| crystal | space group | system | method | remark | structural relaxation energy of the q = -1 state from the atomic positions of the q = -2 state [eV] | S_HR in charge state -1, from the geometry of charge state -2 | effective phonon energy at charge -1, -1/-2 configuration coordinate [meV] | structural relaxation energy of the q = -2 state from the atomic positions of the q = -1 state [eV] | S_HR in charge state -2, from the geometry of charge state -1 | effective phonon energy at charge -2, -1/-2 configuration coordinate [meV] |
|---|---|---|---|---|---|---|---|---|---|---|
| 4H-SiC | P63mc | Ga on Si's site next to vanadium (V, which isn't a vacancy) on Si's site, on the hexagonal site of Si and the quasi-cubic site of Si, net spin 1 μB at charge -1 and 2 μB at charge -2 | DFT (r2SCAN) | the pair isn't bound at some charges; such values missed their lab check | 0.34 | 4.1 | 74 | 0.33 | 4.1 | 71 |